Sc5Pt4Ga [P4/mmm], (110) surface, 4.6 Å film / HSE06 hybrid DFT / calculated VBM–CBM gap 0.0 eV
ScPdIn2 [Cmcm], (001) surface, 10.9 Å film / r2SCAN meta-GGA / electronic density of states near the Fermi level (within about 0.2 eV) 0.569 states/eV per atom
cubic TiCrIrZn [F-43m], (110) slab, 6.4 Å film / DFT-LDA / calculated VBM–CBM gap 0.0 eV
MgIrZn2 [I4/mmm] / DFT (PBEsol) / incompressibility 138 GPa
rhombohedral MgScS2 [R-3m], (10-10) slab, 10.4 Å film / HSE06 hybrid DFT / electronic density of states near the Fermi level (within about 0.2 eV) 0.196 states/eV per atom
SnPtO4, substitutional Ge impurity at the Sn site in a sheet, 25% Ge / DFT-LDA / EA 5.8 eV
monoclinic ordered Sn0.0625Ge0.75Si0.1875 [Pm], substitutional P impurity at the Ge site (site 12 of 12), 1 in 24 / DFT (PBEsol) / calculated energy gap between occupied and unoccupied states 0.000 eV
tetragonal Mo3B2 [P4/mbm], substitutional Pt impurity at the Mo site (12-fold site), 1 in 18 / r2SCAN meta-GGA / electronic density of states near the Fermi level (within about 0.4 eV) 0.459 states/eV per atom
V4MnAl [P4/mmm] / MS-B86bl / electronic density of states near the Fermi level (within about 0.2 eV) 1.114 states/eV per atom
Ag2Al [C2/m], (100) surface, 4.9 Å film / r2SCAN meta-GGA / WF 4.4 eV
monoclinic Cu8Al3 [C2/m] / HSE06 hybrid DFT / formation energy per atom -0.2 eV/atom
monoclinic ordered ZnS0.375Se0.25Te0.375 [Pm], neutral missing Te atom (site 2 of 3), 32-atom cell, from the pure elements / DFT (PBEsol) / E_f 2.9 eV
BaMgAg [P4/nmm] / DFT-LDA / electronic density of states near the Fermi level (within about 0.4 eV) 0.703 states/eV per atom
cubic RhPtGe [F-43m] / HSE06 hybrid DFT / electronic density of states near the Fermi level (within about 0.4 eV) 0.277 states/eV per atom
tetragonal TiZn [P4/mmm], (101) slab, 13.5 Å film / DFT (PBEsol) / electronic density of states near the Fermi level (within about 0.2 eV) 1.210 states/eV per atom
Sc2Ti2Ge2N [I4/mmm], (100) surface, 8.0 Å film / HSE06 hybrid DFT (remark: doubtful: it includes the strain energy of another functional's geometry) / specific surface energy 1.7 J/m^2